Simulation summary

Q: What does HSE06+D3(BJ) give for C₈H₁₀N₂O₃ in Cc (4 GPa)?
A: The calculated Eg^dir is 3.335 eV.

Task: estimate the DFT (r2SCAN) result for KLa₂NbO₆ in R3.
Answer: calculated Eg^dir 4.304 eV

Task: estimate the DD-RSH-CAM result for C₄₆H₅₄Si₂ in P-1 (2 GPa).
Answer: calculated Eg^dir 2.505 eV

Task: estimate the DFT (r2SCAN) result for NiPt₃O₈ in P-3m1 (+0.75% isotropic strain within the (0001) plane).
Answer: calculated Eg^dir 0.943 eV

Q: What does hybrid DFT (HSE06) give for B4P3As in R3m?
A: The calculated Eg^dir is 3.582 eV and the direction-averaged hole mass mh (harmonic mean) is 0.272 mₑ.

Q: What does DFT (r2SCAN) give for C₂H₄N₂S₂ in P2₁/c?
A: The calculated Eg^dir is 2.500 eV.

Task: estimate the vdW-DF-C09 result for ordered GaOCl₀.₅Br₀.₅ in Pmm2.
Answer: calculated Eg^dir 2.806 eV

Task: estimate the rVV10 result for C₂H₇NS in Cc.
Answer: calculated Eg^dir 3.472 eV